Simulation summary

Crystal; Space group; Case; Theory; Remark; Result
ScTiPd3Au4; Cm, #8; -; r2SCAN+rVV10+SOC; -; electronic DOS in a window of about ±0.4 eV centered on the Fermi energy 0.475 states/eV per atom
Ti5Ni5Ge6; Pm; neutral Ge-on-Ni antisite (site 2 of 4), 32-atom cell; LDA; -; electronic DOS in a window of about ±0.4 eV centered on the Fermi energy 0.629 states/eV per atom
full-Heusler FeCo2Ge; -; -; PBEsol+SOC; -; "electronic DOS in a window of about ±0.4 eV centered on the Fermi energy 1.124 states/eV per atom; highest spin moment of any atom 2.795 μ_B; magnitude of the largest atomic orbital magnetic moment 0.071 μ_B"
purple plague (AuAl2); Fm-3m; Ru substituting for Au, 1 in 8; BEEF-vdW; -; electronic DOS in a window of about ±0.4 eV centered on the Fermi energy 0.355 states/eV per atom
Ta2Mo2CN3; P3m1, #156; W_{Mo} (next to 3 C and 3 N), 25% W doping; r2SCAN; -; electronic DOS in a window of about ±0.4 eV centered on the Fermi energy 0.311 states/eV per atom
Mg2PtGaO6; R3, #146; Ge_{Ga}, 1 of 4 replaced; HSEsol; -; electronic DOS in a window of about ±0.4 eV centered on the Fermi energy 0.280 states/eV per atom
CrMo2CN2; P-6m2, #187; P_{N}, 1 of 8 replaced; PBEsol; -; "electronic DOS in a window of about ±0.4 eV centered on the Fermi energy 0.519 states/eV per atom; spin polarization ratio near the Fermi energy 10.51 %; cell spin magnetic moment 0.364 μ_B; highest spin moment of any atom 1.472 μ_B"
Lu2Ni2Sn; P4/mbm, #127; -; r2SCAN; -; electronic DOS in a window of about ±0.4 eV centered on the Fermi energy 0.585 states/eV per atom
La3Ga6Si5Ge; R3, #146; -; r2SCAN+D3(BJ)+SOC; -; electronic DOS in a window of about ±0.4 eV centered on the Fermi energy 0.330 states/eV per atom
TaTi3V6Cu2; R3m, #160; -; HSE06; -; "electronic DOS in a window of about ±0.4 eV centered on the Fermi energy 0.818 states/eV per atom; enthalpy of mixing ΔH_mix from the R-3m end members Ti2V3Cu and Ta2V3Cu 3.167 meV/atom"
HfW3Mo4N8; Pm, #6; -; HSE06; -; electronic DOS in a window of about ±0.4 eV centered on the Fermi energy 0.274 states/eV per atom
Mg3Au2Zn2; Cmmm, #65; neutral V_{Au}, 28 atoms per supercell; r2SCAN; -; electronic DOS in a window of about ±0.4 eV centered on the Fermi energy 0.274 states/eV per atom
NbAgIn2; P4/mmm; Li substituting for Ag, 1 in 8; r2SCAN+D3(BJ)-ATM; -; electronic DOS in a window of about ±0.4 eV centered on the Fermi energy 0.309 states/eV per atom
Na2AgPbCl6; R3; neutral Cl vacancy (site 2 of 2), 30-atom cell; BEEF-vdW; -; electronic DOS in a window of about ±0.4 eV centered on the Fermi energy 0.280 states/eV per atom
YNiB4; I4/mmm; neutral Y vacancy (site 2 of 2), 24-atom cell; PBEsol; -; electronic DOS in a window of about ±0.4 eV centered on the Fermi energy 0.258 states/eV per atom
Sc2Se; Pnma, #62; -; HSE12; -; electronic DOS in a window of about ±0.4 eV centered on the Fermi energy 0.533 states/eV per atom
MgIn2Ga9; P4/mmm, #123; Pb_{In}, 1 of 8 replaced; mBEEF; -; electronic DOS in a window of about ±0.4 eV centered on the Fermi energy 0.371 states/eV per atom
SrAuAs; P-6m2, #187; -; HSE06; -; electronic DOS in a window of about ±0.4 eV centered on the Fermi energy 0.145 states/eV per atom
YPd3S4; Pm-3n, #223; -; LDA; -; electronic DOS in a window of about ±0.4 eV centered on the Fermi energy 0.290 states/eV per atom
Sr2Ag3ZnAl4; P-4m2, #115; Pb_{Al} (site 1 of 3), 25% Pb doping; r2SCAN-L; -; electronic DOS in a window of about ±0.4 eV centered on the Fermi energy 0.451 states/eV per atom
WSTe; F-43m, #216; As_{S}, 1 of 16 replaced; HSE06; doubtful: the cells may differ in a second way, such as a distortion that only some of them made, so their differences needn't come from the stated change; electronic DOS in a window of about ±0.4 eV centered on the Fermi energy 0.379 states/eV per atom
Sr3Ag2; R-3, #148; -; optB88-vdW; -; electronic DOS in a window of about ±0.4 eV centered on the Fermi energy 0.711 states/eV per atom
Mg6Sn5Bi; C2/m; Zn substituting for Sn (site 3 of 3), 1 in 10; LDA; -; electronic DOS in a window of about ±0.4 eV centered on the Fermi energy 0.392 states/eV per atom
Ca2Pd3Bi; R-3m, #166; -; HSE12s; -; electronic DOS in a window of about ±0.4 eV centered on the Fermi energy 0.384 states/eV per atom